GaAlO3 [R32, No. 155] was studied in DFT-r2SCAN, where its powder SHG coefficient equals 0.29 pm/V, its largest second-harmonic generation d coefficient for all-parallel polarisations equals 0.42 pm/V and its Miller coefficient equals 0.018 pm/V.
CsCrP2O7 [P21/c, No. 14] (T = 300 K) was studied in r²SCAN+U, where its κ_L along a equals 1.6 W m⁻¹ K⁻¹, its lattice thermal conductivity along the b axis equals 1.6 W m⁻¹ K⁻¹ and its c-axis lattice thermal conductivity equals 1.8 W m⁻¹ K⁻¹.
rock salt ScS [Fm-3m, No. 225] was studied in DFT-r2SCAN, where its temperature coefficient of resistivity at 300 K equals 0.36 % per K, its specific electrical resistance at 77 K equals 5.6 μΩ-cm, its ρ_wire (8 nm, 300 K, best of three axes) equals 39 μΩ-cm, its current-weighted MFP at 300 K equals 2.7 nm, its transport relaxation time τ_tr (Drude model, 300 K) equals 3.3 fs and its κ_el at 300 K from the Wiedemann–Franz relation equals 22 W m⁻¹ K⁻¹.
BaAg2GeS4 [I-42m, No. 121] was studied in DFT-r2SCAN, where its max. EO coefficient r_ij equals 3.00 pm/V, its maximum n³r equals 43.5 pm/V and its highest n³r normalized by the relative permittivity in the field direction equals 4.09 pm/V.
Within DFT-r2SCAN, ordered Ga0.2Al0.8P [Imm2, No. 44] is found to have a 1D RMS atomic displacement (Al, 0 K) of 5.1 pm, a 1D RMS atomic displacement (Al, 300 K) of 8.5 pm, a 1D RMS atomic displacement (P, 0 K) of 4.8 pm, a 1D RMS atomic displacement (P, 300 K) of 8.0 pm, a 1D RMS atomic displacement (Ga, 0 K) of 4.2 pm and a 1D RMS atomic displacement (Ga, 300 K) of 8.5 pm.
Electrons in MgCd4S5 [R3m] was studied in HSE06 with spin–orbit coupling, where its absolute Seebeck coefficient S(T = 300 K) at doping level N = 1e+18 cm⁻³ equals -286 μV K⁻¹, its absolute Seebeck coefficient S(T = 300 K) at doping level N = 1e+19 cm⁻³ equals -116 μV K⁻¹ and its absolute Seebeck coefficient S(T = 300 K) at doping level N = 1e+20 cm⁻³ equals -29 μV K⁻¹.
Within DFT-r2SCAN, Pr4O4Se3 [Amm2, No. 38] (T = 300 K) is found to have a median v_g of heat-carrying phonons along the direction of lowest κ of 1.8 km s⁻¹ and a median lifetime of phonons carrying heat along the worst-conducting direction of 25 ps.
Within r²SCAN with spin–orbit coupling, electrons in M'-LuTaO4 [P2/c, No. 13] is found to have an absolute Seebeck coefficient S(T = 600 K) at doping level N = 1e+18 cm⁻³ of -750 μV K⁻¹, an absolute Seebeck coefficient S(T = 600 K) at doping level N = 1e+19 cm⁻³ of -552 μV K⁻¹, an absolute Seebeck coefficient S(T = 600 K) at doping level N = 1e+20 cm⁻³ of -355 μV K⁻¹ and an absolute Seebeck coefficient S(T = 600 K) at doping level N = 1e+21 cm⁻³ of -168 μV K⁻¹.